Task: estimate the PBEsol result for Be12Co (space group #139).
Answer: mean atomic volume 8.0 Å^3/atom

Q: What does rev-vdW-DF2 give for MnPSe3 (manganese phosphorus triselenide) (space group #148) (shear strain of +1.5% between the [11-20] and [1-100] directions)?
A: The magnetic moment per atom is 0.00 μ_B/atom.

Q: What does PBE+D3 give for BaSb2 (space group Pa-3) (remark: doubtful: it includes the strain energy of another functional's geometry)?
A: The formation enthalpy is -0.27 eV/atom.

Task: estimate the PBE result for GaAlN2O8 (space group #5).
Answer: m_e* 0.64 m_e